DFT results

Q: What does PBE+D3 give for Ca12Al14O33 in I-4 (remark: the highest polar mode's)?
A: The zone-center transverse-optic mode frequency ωTO is 909 cm-1.

Task: estimate the PBE+D3 result for double perovskite Cs2NaFeCl6 in Fm-3m (remark: the highest polar mode's).
Answer: zone-center transverse-optic mode frequency ωTO 235 cm-1

Task: estimate the B3LYP result for rutile SnO2 in P4_2/mnm (remark: the highest polar mode's).
Answer: zone-center transverse-optic mode frequency ωTO 573 cm-1

Q: What does PET-OMat, harmonic, on a structure that the potential relaxed and DFT didn't give for TiN?
A: The zone-center transverse-optic mode frequency ωTO is 487 cm-1.

In the lab, CuI (F-43m) shows a zone-centre TO phonon of 126 cm⁻¹ (zincblende, k = 0).
Q: What does MS2 give for γ-CuI in F-43m?
A: The zone-center transverse-optic mode frequency ωTO is 134 cm-1.

Measurements on BAs (F-43m) find a zone-centre TO phonon of 704 cm⁻¹ (zincblende, 11B-dominated mode in natural-isotope BAs, no LO-TO splitting observed, Raman spectroscopy).
Q: What does PET-OMat, harmonic, on a structure that the potential relaxed and DFT didn't give for cubic BAs in F-43m?
A: The zone-center transverse-optic mode frequency ωTO is 686 cm-1.

Experimentally, PbF2 (Fm-3m) has a zone-centre TO phonon of 102 cm⁻¹ (fluorite, 298 K).
Q: What does optB88-vdW give for PbF2 in Fm-3m?
A: The zone-center transverse-optic mode frequency ωTO is 115 cm-1.

As measured, HgSe (F-43m) has a zone-centre TO phonon of 130 cm⁻¹.
Task: estimate the r2SCAN+D4 result for zinc-blende HgSe in F-43m.
Answer: zone-center transverse-optic mode frequency ωTO 119 cm-1

Measurements on BN (F-43m) find a zone-centre TO phonon of 1054.7 cm⁻¹ (cubic, zero-pressure intercept of linear pressure fit, Raman spectroscopy).
Task: estimate the r2SCAN0 result for zinc-blende BN.
Answer: zone-center transverse-optic mode frequency ωTO 1085 cm-1

Q: What does r2SCAN+rVV10 give for Ag2MoO4 in Fd-3m (remark: the highest polar mode's)?
A: The zone-center transverse-optic mode frequency ωTO is 788 cm-1.

Q: What does r2SCAN+D4 give for tetragonal BaMoO4 (remark: the highest polar mode's)?
A: The zone-center transverse-optic mode frequency ωTO is 816 cm-1.

When CaS (Fm-3m) is measured, the zone-centre TO phonon is 229 cm⁻¹.
Task: estimate the PBE0 result for oldhamite (CaS).
Answer: zone-center transverse-optic mode frequency ωTO 226 cm-1

In experiments on SrO (Fm-3m), the zone-centre TO phonon is 227 cm⁻¹.
Q: What does r2SCAN+rVV10 give for rock-salt SrO in Fm-3m?
A: The zone-center transverse-optic mode frequency ωTO is 222 cm-1.

Q: What does PBEsol give for scheelite-type SrMoO4 in I41/a (remark: the highest polar mode's)?
A: The zone-center transverse-optic mode frequency ωTO is 802 cm-1.

As measured, AlSb (F-43m) has a zone-centre TO phonon of 318.9 cm⁻¹ (298 K, Raman scattering).
Task: estimate the B3LYP result for AlSb in F-43m.
Answer: zone-center transverse-optic mode frequency ωTO 307 cm-1

Q: What does PBE give for ordered chalcopyrite ZnSnP2 (remark: the highest polar mode's)?
A: The zone-center transverse-optic mode frequency ωTO is 337 cm-1.